Within r²SCAN, Li3BO3 in P21/c (remark: without LO-TO splitting) is found to have a highest zone-center phonon frequency of 1386 cm-1.